compound	symmetry	system	method	remark	result	experiment
SiO2	I41/amd	(100) surface, 3.5 Å film	non-SCC DFTB (tight binding)	-	surface energy per unit area 0.87 J m⁻²	SiO2 (amorphous): mean surface energy 0.27 J/m² (surface enthalpy)
La2HfZrO7	Imma	-	PBE	-	mean Hf–neighbor distance (6 nearest neighbors) 2.104 Å	-
periclase (MgO)	-	(001) facet, 8.5 Å thick layer	LDA (VWN)	doubtful: it includes the strain energy of another functional's geometry	surface energy per unit area 1.24 J m⁻²	surface energy 1.15 J/m² ((001) face, extrapolated to 0 K)
rhombohedral MoAsF	R3m	free-standing 2D crystal, 2-layer	PBE	doubtful	IP 5.74 eV	-
orthorhombic In2GaAs3(100) slab	Imm2	6.4 Å thick layer	PBE	-	surface energy per unit area 0.50 J m⁻²	-
orthorhombic AgInS2(110) slab	-	10.6 Å thick layer	r2SCAN	-	IP 6.03 eV	-
rhombohedral TiTaCN(11-20) slab	R3m	6.1 Å thick layer	r2SCAN	-	electron work function 3.76 eV	-
monoclinic HfTiN2(010) slab	C2/m	4.6 Å thick layer	PET-OMAD-S (machine-learned potential)	-	surface energy per unit area 2.97 J m⁻²	-